At the DFT-PBEsol level, a Cd-for-Zn substitution in MgZnSn (space group Cmc21) (sublattice concentration 1/8) shows a ΔE_sub of 0.2 eV.
At the DFT-HSE06 level, ScNi2P2 (space group I4/mmm) (remark: doubtful: it includes the strain energy of another functional's geometry) shows a ΔH_f of -1.1 eV per atom.
According to HSEsol, Hf substituting for Zr in ZrPd3Ge2 (space group Pmc21) (1 in 4) has a D(E) averaged from about 0.4 eV below to about 0.4 eV above E_F of 0.407 states/eV per atom.
At the DD-RSH-CAM level, an Y-for-Mo substitution in molybdenite (MoS2) (space group P63/mmc) (sublattice concentration 1/8) (remark: doubtful: the moment doesn't fit the electron count, so bands are partly filled on this k-mesh) shows a total magnetization of the cell of 2.5 μB and a largest atomic spin magnetic moment of 0.695 μB.